DFT results

[PBE+D2] AlBN2 [P3m1]: hole effective mass m_h* harmonically averaged over directions = 0.946 m_0
[PBEsol] Fe2Co3Ni3 [Fmmm]: lattice parameter a = 6.934 Å, b-axis length = 6.974 Å, cell length c = 7.003 Å, density ρ = 9.111 g cm⁻³, mean nearest-neighbor separation = 2.459 Å